SnGe2SiS5 in Cm, No. 8
functional: PET-OMat-S (machine-learned potential)
formation energy per atom: -0.27 eV atom⁻¹